Q: What does r2SCAN+rVV10 give for LiCaSbCl6 in P-31c?
A: The mean Bader basin volume (Li) is 3.7 Å³, the mean Bader basin volume (Ca) is 13.1 Å³, the mean Bader basin volume (Sb) is 18.6 Å³ and the mean Bader basin volume (Cl) is 31.1 Å³.

Q: What does r2SCAN meta-GGA give for Sc3RhGa12 in P4/mmm?
A: The mean Bader basin volume (Sc) is 11.3 Å³, the mean Bader basin volume (Rh) is 18.0 Å³ and the mean Bader basin volume (Ga) is 17.5 Å³.

Task: estimate the r2SCAN+rVV10 result for Ba11Nb6S28 in P1.
Answer: mean Bader basin volume (Ba) 26.2 Å³, mean Bader basin volume (Nb) 11.9 Å³ and mean Bader basin volume (S) 27.9 Å³

Task: estimate the r2SCAN+U+rVV10 result for Sr2NiBr6 in P21/c.
Answer: mean Bader basin volume (Sr) 19.0 Å³, mean Bader basin volume (Ni) 11.2 Å³ and mean Bader basin volume (Br) 34.4 Å³

Task: estimate the r2SCAN meta-GGA result for TiPd2Pt5 in Pbam.
Answer: mean Bader basin volume (Ti) 8.8 Å³, mean Bader basin volume (Pd) 14.3 Å³ and mean Bader basin volume (Pt) 16.7 Å³

Q: What does r2SCAN+rVV10 give for CeH2Cl6 in C2/c?
A: The mean Bader basin volume (Ce) is 18.0 Å³, the mean Bader basin volume (H) is 4.5 Å³ and the mean Bader basin volume (Cl) is 31.7 Å³.

Q: What does r2SCAN meta-GGA give for ZrTaGaC in P-6m2?
A: The mean Bader basin volume (Zr) is 13.6 Å³, the mean Bader basin volume (Ta) is 14.1 Å³, the mean Bader basin volume (Ga) is 21.3 Å³ and the mean Bader basin volume (C) is 12.5 Å³.

Task: estimate the r2SCAN meta-GGA result for Tl4Mo5O17 in P-1.
Answer: mean Bader basin volume (Tl) 29.3 Å³, mean Bader basin volume (Mo) 9.6 Å³ and mean Bader basin volume (O) 15.4 Å³